DFT results

| formula | symmetry | system | method | remark | γ$_{surf}$ [J m⁻²] |
|---|---|---|---|---|---|
| ZnSiN2 | R3m | (11-20) surface, 7.6 Å film | optB88-vdW | doubtful: it includes the strain energy of another functional's geometry | 1.49 |
| (100)-oriented AgCu$_2$Sn surface | Pmmn | 6.6 Å thick film | PW91 | doubtful: it includes the strain energy of another functional's geometry | 0.83 |
| zinc-blende FeN | F-43m | (110) surface, 10.3 Å film | MACE-MPA-0 (machine-learned potential) | - | 0.80 |
| (010)-oriented ordered BiSbS$_{1.5}$Te$_{1.5}$ surface | Cm | 8.3 Å thick film | PBE | doubtful: it includes the strain energy of another functional's geometry | 0.31 |
| CuPt-ordered InGaP2 | R3m | (11-20) surface, 6.0 Å film | PBEsol | - | 0.76 |
| (100)-oriented WGeSi surface | C2/m | 16.0 Å thick film | r2SCAN | doubtful: it includes the strain energy of another functional's geometry | 2.09 |
| (11$\bar{2}$0)-oriented La$_2$SbBi surface | R$\bar{3}$m | 4.6 Å thick film | PET-OMat-S (machine-learned potential) | - | 0.72 |
| B2 MgAu | Pm-3m | (110) surface, 20.8 Å film | PET-OMAD-S (machine-learned potential) | - | 0.88 |
| (010)-oriented B27 titanium monosilicide surface | - | 9.1 Å thick film | PBE | - | 1.90 |
| (110)-oriented thortveitite-type cadmium pyroarsenate surface | - | 5.6 Å thick film | PBE+D3 | - | 0.69 |
| (010)-oriented ordered Zr$_{0.5}$Ti$_{0.5}$Si surface | Pmc2$_1$ | 5.1 Å thick film | r2SCAN | - | 2.38 |
| (11$\bar{2}$0)-oriented YAgSe$_2$ surface | P3m1 | 4.1 Å thick film | PET-OMAD-S+D3(BJ) (machine-learned potential) | - | 0.70 |
| (110)-oriented CoMn surface | Pm$\bar{3}$m | 7.9 Å thick film | MEAM (force field) | - | 1.67 |
| (100)-oriented GaAl$_2$PAs$_2$ surface | I$\bar{4}$m2 | 4.0 Å thick film | PBE | - | 0.56 |
| ZrNF | P21/c | (001) surface, 7.9 Å film | PET-OMAD-S (machine-learned potential) | - | 2.15 |
| (001)-oriented B20 nickel monosilicide surface | P2$_1$3 | 8.9 Å thick film | r2SCAN | doubtful: it includes the strain energy of another functional's geometry | 0.94 |